First-principles data

1. orthorhombic PdPtSn8 (100) surface (C222, orthorhombic), 13.1 Å thick film: DFT-PBE average distance from each atom to its closest neighbor 2.747 Å, slab thickness between the outermost nuclei 12.51 Å, shortest nearest-neighbor distance 2.675 Å
2. alpha-V2O5 (Pmmn), (010) surface, 11.5 Å film: DFT-PBEsol average distance from each atom to its closest neighbor 1.688 Å, slab thickness between the outermost nuclei 10.11 Å, shortest nearest-neighbor distance 1.579 Å
3. rock salt AsY (001) surface, 14.6 Å thick film: DFT-PBE average distance from each atom to its closest neighbor 2.873 Å, slab thickness between the outermost nuclei 11.79 Å, shortest nearest-neighbor distance 2.817 Å
4. rhombohedral BaCu2Ga (11-20) surface (R-3m, rhombohedral), 4.3 Å thick film: DFT-PBE average distance from each atom to its closest neighbor 2.684 Å, slab thickness between the outermost nuclei 2.460 Å, shortest nearest-neighbor distance 2.479 Å
5. HfSi2 (Fddd), (100) surface, 3.8 Å film: DFT-PBE average distance from each atom to its closest neighbor 2.534 Å, slab thickness between the outermost nuclei 2.352 Å, shortest nearest-neighbor distance 2.481 Å
6. wurtzite AlSb (11-20) surface (P63mc, hexagonal), 8.7 Å thick film: DFT-PBEsol average distance from each atom to its closest neighbor 2.647 Å, slab thickness between the outermost nuclei 7.036 Å, shortest nearest-neighbor distance 2.628 Å
7. orthorhombic NiPtV (110) surface (Imm2, orthorhombic), 10.8 Å thick film: DFT-PBE average distance from each atom to its closest neighbor 2.532 Å, slab thickness between the outermost nuclei 8.637 Å, shortest nearest-neighbor distance 2.476 Å
8. monoclinic CoNi2PtSi4 (100) surface (P21/m, monoclinic), 7.7 Å thick film: DFT-PBEsol average distance from each atom to its closest neighbor 2.283 Å, slab thickness between the outermost nuclei 6.643 Å, shortest nearest-neighbor distance 2.233 Å
9. orthorhombic TiW4 (010) surface (Fmmm, orthorhombic), 9.0 Å thick film: DFT-PBEsol average distance from each atom to its closest neighbor 2.681 Å, slab thickness between the outermost nuclei 6.819 Å, shortest nearest-neighbor distance 2.658 Å
10. cubic MnS2 (001) surface (Pa-3, cubic), 5.4 Å thick film: DFT-PBEsol average distance from each atom to its closest neighbor 2.210 Å, slab thickness between the outermost nuclei 4.245 Å, shortest nearest-neighbor distance 2.207 Å
11. zinc-blende AlAs (F-43m), (110) surface, 4.1 Å film: DFT-PBE average distance from each atom to its closest neighbor 2.416 Å, slab thickness between the outermost nuclei 2.488 Å, shortest nearest-neighbor distance 2.416 Å
12. Pt3Al (I4/mcm), (101) surface, 4.5 Å film: DFT-PBEsol average distance from each atom to its closest neighbor 2.620 Å, slab thickness between the outermost nuclei 2.204 Å, shortest nearest-neighbor distance 2.618 Å
13. tetragonal NbRu2Ta (110) surface (P4/mmm, tetragonal), 10.7 Å thick film: DFT (r2SCAN) average distance from each atom to its closest neighbor 2.649 Å, slab thickness between the outermost nuclei 8.872 Å, shortest nearest-neighbor distance 2.546 Å
14. orthorhombic Cd2SSe (100) surface (Pmn21, orthorhombic), 8.4 Å thick film: DFT (r2SCAN) average distance from each atom to its closest neighbor 2.525 Å, slab thickness between the outermost nuclei 6.946 Å, shortest nearest-neighbor distance 2.477 Å
15. 2H-S2Ta, 2D form, layer count 1: PBE+D3(BJ) average distance from each atom to its closest neighbor 2.474 Å, vertical distance between the top and bottom atoms 3.139 Å, length of lattice vector a 3.312 Å
16. cubic AgCdLi2 (110) surface (F-43m, cubic), 9.1 Å thick film: DFT-PBEsol average distance from each atom to its closest neighbor 2.742 Å, slab thickness between the outermost nuclei 7.145 Å, shortest nearest-neighbor distance 2.706 Å